[PET-MAD-S 1.6 (machine-learned potential)] B20 NiSi, (001) surface, 4.5 Å slab: E_surf = 1.1 J m⁻²